Calculated properties

Formula & Symmetry & Case & Functional & Remark & Result \\
\hline
θ-CuAl2 symmetric tilt grain boundary (101)[010] with substitutional Ni on Cu sites & - & 1.08 solute atoms per nm² & DFT (PBEsol) & not checked against measurements; a lower structure of the clean boundary exists & segregation energy from the same sort of site in bulk CuAl2 (negative if bound) at the most stable site -0.10 eV \\
gas-phase dissociative electron attachment e⁻ + c-C3F6O → C2F3O⁻ (SMILES F[C]1OC1(F)F) + CF3 & - & parent molecule: hexafluoropropylene oxide & B2GP-PLYP-D3(BJ)//ωB97X-D3(BJ) & not checked against measurements & minimum energy thermochemically required for the reaction at 0 K 1.73 eV \\
rearranged form of α-cristobalite SiO2(101) with NH2, after replacing 2.5 NH2 per nm² by Cl & - & 1.63 nm² cell & r²SCAN+rVV10 & from a provisional projection; the surface is metastable, as it has a lower form & mean ICOHP per Cl–Si bond, added Cl with 1 Si neighbours -7.97 eV; average Cl–Si ICOBI of added Cl atoms coordinated to 1 Si 0.88 \\
GaN & - & Fe–H defect pair (Fe_Ga–H_i), charge 0, spin 2, about Cs symmetry, nucleus: Fe with 1 H at 1.87 Å and 3 N at 1.93 to 1.94 Å, part of the defect and with the most spin & HSE06 hybrid DFT & transition-metal guests' couplings missed their lab check; the orbital term is left out, and may be large & isotropic ⁵⁷Fe hyperfine coupling constant A_iso -17.3 MHz; axial component T of the ⁵⁷Fe hyperfine tensor (A∥ = a_iso + 2T) -4.98 MHz \\
interstitial Co in amorphous HfSiO4 & - & charge +2, mean over cells & r²SCAN+rVV10 on r²SCAN geometries & not checked against measurements; a learned potential made the glass & effective migration barrier over 10 Å, measured from the lowest site 1.73 eV \\
bare Ru(0001) & - & reaction SiMe2(C2H4CF3)(NMe2) → SiMe2(C2H4CF3)* + NMe2* (SiMe2(C2H4CF3)(NMe2) = (dimethylamino)dimethyl(3,3,3-trifluoropropyl)silane), 1.01 nm² cell & RPBE//r²SCAN+rVV10 & r2SCAN+rVV10 missed its lab check on barriers; crowded by its periodic images & transition-state energy relative to the adsorbed state 1.40 eV; saddle-point energy relative to the isolated reactants 2.32 eV \\
Si & - & substitutional I impurity (ISi) & r2SCAN meta-GGA & - & number of unpaired spins in charge state +2 1; number of unpaired spins in charge state +1 0.0; number of unpaired spins in charge state 0 1; μ_I in the PAW sphere at defect charge state q = +2 0.05 Bohr magnetons; μ_I in the PAW sphere at defect charge state q = 0 0.07 Bohr magnetons \\
the reaction Al(Me-amd)(CH3)2* → Al(Me-amd)(CH3)* + CH3* on Al/Rh-terminated RhAl(110) & - & Me-amd: N,N'-dimethylacetamidinate & rev-vdW-DF2 & this method puts whole depositions too far uphill & reaction energy with each species adsorbed separately -0.31 eV \\
CH3CH(CH2)CH3 transfer from adsorbed CpAl(CH3CH(CH2)CH3)2 to the Al/Co-terminated CoAl(110) surface to leave adsorbed CpAl(CH3CH(CH2)CH3) & - & - & harmonic transition-state theory on RPBE//rev-vdW-DF2 & the program warned about an electronic state & log10 of the reverse rate constant in s⁻¹ at 300 °C, per site at unit coverages 2.1 \\
amorphous InGaZnO4 (cooled at 3 K/ps) & - & O atom (bonded to 2 In, 1 Ga and 1 Zn at 1.83 to 2.26 Å), defect-free, quenched sample 2 & HSE06 on r²SCAN geometries & such values missed their lab check; a learned potential made the glass & ¹⁷O quadrupole coupling constant (C_Q) 4.03 MHz \\
the aqueous cleavage of the Sn-O bond of Sn(CH3)(OH)2-OSn(OH)2CH3 (a cluster model of a tin-oxo resist) by water & - & 3 further explicit waters, in pure water, hydrolysis & LC-ωPBE-D3(BJ)/SMD//B3LYP-D4 & this method missed its lab check; the metal has fewer neighbors than in many solids, so may react far more easily than its film; the metal may hold too few waters; ωB97M-V's barriers on metals are below measured ones; forms with a further bridge, which can be much lower, were left out & largest free energy barrier at 25 °C measured from the reactants or any preceding minimum 20.5 kJ/mol; log10(k_Eyring/s⁻¹) per bond at 25 °C in pure water 9.2 \\
gas-phase reaction ZnMe(NiPr2) → ZnMe(NHiPr) + propene & - & - & ωB97M-V//PBE0-D3(BJ) & not checked against measurements & reaction enthalpy at 298 K 73.6 kJ/mol; ΔG_rxn at 298 K and 1 bar 14 kJ/mol; ΔG_rxn at 500 K and 1 bar -27 kJ/mol; ΔG_rxn at 700 K and 1 bar -68 kJ/mol \\
the gas-phase dissociation CoMe(CO)3 → CoMe(CO)2 + CO & - & - & r²SCAN-D4//ωB97X-D3(BJ) & not checked against measurements; the double hybrid and the other functionals disagree; a ground state's spin is unsure & bond strength (BDE, 0 K) 1.64 eV \\
dimerized 2×1 (100) surface of Si0.5Ge0.5 with one hydrogen atom chemisorbed on each dimer atom & - & band of the antisymmetric Mo-O stretch of O bonded to Mo (one mode per cell) at the reacting site after the step Si-H* + MoO2Cl2 → Si-MoO2Cl* + HCl, 1.2 nm² cell & r²SCAN+rVV10 & not checked against measurements; this method's intensities are noisy on Si and Ge, and weak ones by twofold or more; one random arrangement of the alloy; the product may have lower forms & IR band intensity per simulation cell (electric field along the surface normal) 13 km/mol \\
β-Si3N4 & #176 & N vacancy (VN), charge +2, spin 1/2, on the N site with 3 Si at a mean 1.73 Å, about Cs symmetry, nucleus: Si with 3 N at 1.68 Å, with the most spin & r²SCAN on HSE06 geometries & this charge is never the stable one & spin density integrated over the atom's Voronoi cell 0.210 electrons \\
reaction Al(N(CH3)2)3* + TiCpCl3* → Al(N(CH3)2)3Cl* + TiCpCl2* on Al-terminated Al3Ti(110) & - & - & RPBE//rev-vdW-DF2 & - & E_act vs. separately adsorbed reactants 1.86 eV \\